First-principles data

a-InGaZnO (In:Ga:Zn = 2:3:1), O atom (bonded to 2 In and 1 Ga; to 3 In and 1 Ga without the defect; 3.43 Å from the defect) at interstitial H (charge -1; as a hydroxyl; nearest metals In at 2.6 Å, Ga at 2.6 Å, In at 2.7 Å, Ga at 2.8 Å and In at 2.8 Å) / LAK on r2SCAN geometries (remark: such values missed their lab check; a learned potential made the glass; metals trap two of the electrons, and in HSE06 such forms are almost never as stable as charge +1; includes a lasting rearrangement of the glass) / nuclear quadrupole coupling constant C_Q of ¹⁷O: 4.97 MHz
amorphous In-Zn oxide (In:Zn = 1:3), O atom (bonded to 4 Zn; 3.95 Å from the defect) at an O vacancy (charge +2; the missing O was bonded to 3 In and 1 Zn; nearest metals In at 2.0 Å, Zn at 2.3 Å, In at 2.4 Å, In at 2.7 Å and In at 3.5 Å) / LAK on r2SCAN geometries (remark: such values missed their lab check; a learned potential made the glass; includes a lasting rearrangement of the glass) / nuclear quadrupole coupling constant C_Q of ¹⁷O: 2.32 MHz
amorphous In-Ga mixed oxide with a molar In-to-Ga ratio of 1:2, O atom (bonded to 1 In and 3 Ga at 1.90 to 2.19 Å), melt-quench model no. 7, without defects / LAK on r2SCAN geometries (remark: such values missed their lab check; a learned potential made the glass; the sign means little, as η is near 1) / nuclear quadrupole coupling constant C_Q of ¹⁷O: 2.55 MHz
InGaZnO4 with an amorphous structure, O atom (bonded to 2 Ga and 1 Zn; 3.53 Å from the defect) at an O vacancy (charge +2; the missing O was bonded to 1 In and 2 Zn; nearest metals Zn at 2.0 Å, In at 2.2 Å, Zn at 2.4 Å, Ga at 2.7 Å and Ga at 2.7 Å) / r2SCAN (remark: such values missed their lab check; a learned potential made the glass) / nuclear quadrupole coupling constant C_Q of ¹⁷O: 6.47 MHz / quadrupolar asymmetry parameter ηQ: 0.29
amorphous Ga-Zn mixed oxide with a molar Ga-to-Zn ratio of 5:1, O atom (bonded to 3 Ga; 2.58 Å from the defect) at interstitial H (charge -1; as a hydroxyl; nearest metals Zn at 2.5 Å, Ga at 2.5 Å, Zn at 2.6 Å, Ga at 2.8 Å and Ga at 3.0 Å) / HSE06 on r2SCAN geometries (remark: such values missed their lab check; a learned potential made the glass; metals trap two of the electrons) / nuclear quadrupole coupling constant C_Q of ¹⁷O: 6.96 MHz
amorphous In-Ga-Zn oxide (In:Ga:Zn = 1:2:1), O atom (bonded to 2 Ga and 2 Zn; 3.39 Å from the defect) at an O vacancy (charge 0; the missing O was bonded to 2 Ga and 1 Zn; nearest metals Ga at 1.6 Å, Ga at 1.9 Å, Zn at 2.6 Å, Ga at 3.0 Å and Ga at 3.1 Å) / r2SCAN (remark: such values missed their lab check; a learned potential made the glass) / nuclear quadrupole coupling constant C_Q of ¹⁷O: -3.71 MHz / quadrupolar asymmetry parameter ηQ: 0.31
a-InGaZnO (In:Ga:Zn = 1:4:1), O atom (bonded to 1 In and 2 Ga; 2.72 Å from the defect) at an O vacancy holding one H (charge -1; as H on metal; the missing O was bonded to 1 In and 2 Ga; nearest metals Ga at 1.8 Å, Ga at 2.0 Å, In at 2.5 Å, Zn at 3.3 Å and Ga at 3.4 Å) / r2SCAN (remark: such values missed their lab check; a learned potential made the glass; it may ionize in a larger cell; metals trap two of the electrons, and in HSE06 such forms are almost never as stable as charge +1) / nuclear quadrupole coupling constant C_Q of ¹⁷O: 5.14 MHz / quadrupolar asymmetry parameter ηQ: 0.31
amorphous Ga2O3, O atom (bonded to 3 Ga; 3.12 Å from the defect) (the higher in coupling of 2 such) at an O vacancy (charge +2; the missing O was bonded to 3 Ga; nearest metals Ga at 1.7 Å, Ga at 2.0 Å, Ga at 2.8 Å, Ga at 3.3 Å and Ga at 3.3 Å) / HSE06 on r2SCAN geometries (remark: such values missed their lab check; a learned potential made the glass; includes a lasting rearrangement of the glass) / nuclear quadrupole coupling constant C_Q of ¹⁷O: 6.44 MHz